Calculated properties

According to r2SCAN, Mg15Zn [P-6m2] has a magnetic moment of 0.00 μB per atom. According to r²SCAN+rVV10, CuGePTe [R3m] has a magnetic moment of 0.00 μB per atom. According to r²SCAN+U, Mn24GeSi7O32F16 [Cm] has a magnetic moment of 0.00 μB per atom. At the r2SCAN level, CeB6 [Pm-3m] (remark: the magnetic order is undecided) shows a magnetic moment of 0.00 μB per atom. At the r²SCAN+D4 level, AlC4N2H4Br3 [C2/c] shows a magnetic moment of 0.00 μB per atom. According to r2SCAN, Tb3Be2Ge4 [C2/m] (remark: 4f moments left out) has a magnetic moment of 0.00 μB per atom. According to r2SCAN, Ag2CdGeS4 [Pc] has a magnetic moment of 0.00 μB per atom. According to r²SCAN+rVV10, CaIn [I4/mmm] has a magnetic moment of 0.00 μB per atom. According to r2SCAN, MgSeO4 [Pnma] has a magnetic moment of 0.00 μB per atom. At the r²SCAN+U level, ilmenite-type MnSnO3 shows a magnetic moment of 0.00 μB per atom. At the r2SCAN level, TiMo3As4 [Pm] shows a magnetic moment of 0.00 μB per atom. At the r2SCAN level, Pd4Ag5 [I4/mmm] shows a magnetic moment of 0.00 μB per atom. At the r2SCAN level, V2SiO4 [Pnma] (remark: the magnetic order is undecided) shows a magnetic moment of 0.00 μB per atom. At the r2SCAN level, Ca2Pt7ZnP3 [I-4m2] shows a magnetic moment of 0.00 μB per atom. At the r²SCAN+rVV10 level, Ga2GeTe4 [I-4] shows a magnetic moment of 0.00 μB per atom. According to LDA, BaAg2 [Imma] has a magnetic moment of 0.00 μB per atom. According to r2SCAN, V16AsSe15 [Cm] has a magnetic moment of 0.00 μB per atom. According to r2SCAN, CaMg2Sb2 [P-3m1] has a magnetic moment of 0.00 μB per atom. At the r2SCAN level, Ca2Au4Zn3 [Cmcm] shows a magnetic moment of 0.00 μB per atom. According to r²SCAN+rVV10, scheelite-type BaMoO4 [I41/a] has a magnetic moment of 0.00 μB per atom. At the r2SCAN level, TaCoB [Pmmn] shows a magnetic moment of 0.00 μB per atom. According to r2SCAN, LiNi4Al3 [P4/mmm] has a magnetic moment of 0.00 μB per atom. At the HSE06 level, Ag26HgF27 [Fm-3m] shows a magnetic moment of 0.00 μB per atom. According to r²SCAN+rVV10, RbK3(TeO3)2 [P-3] has a magnetic moment of 0.00 μB per atom. According to r²SCAN+D4, CdSiAsP [I212121] has a magnetic moment of 0.00 μB per atom. According to r²SCAN+rVV10, YbAu2In4 [P21/m] has a magnetic moment of 0.00 μB per atom. According to r2SCAN, Ti10Ga3Sb3 [Fmm2] has a magnetic moment of 0.00 μB per atom. According to r2SCAN, Rh3SnB [Pm-3m] has a magnetic moment of 0.00 μB per atom. At the r²SCAN+rVV10 level, Cs2Pb2Te3 [I213] shows a magnetic moment of 0.00 μB per atom. According to PBEsol, cubic Laves phase ZrW2 has a magnetic moment of 0.00 μB per atom. According to r2SCAN, Hg2Mo2O7 [P2/c] has a magnetic moment of 0.00 μB per atom. According to r²SCAN+rVV10, TaNi2Te2 [Pnma] has a magnetic moment of 0.00 μB per atom.